DFT results

C4H4O2 [P21], +1% biaxial strain in the (001) plane; HSE06+D3; calculated energy band gap: 5.0 eV
CS₂ [Pbcn, #60]; HSE06+D3; calculated energy band gap: 4.1 eV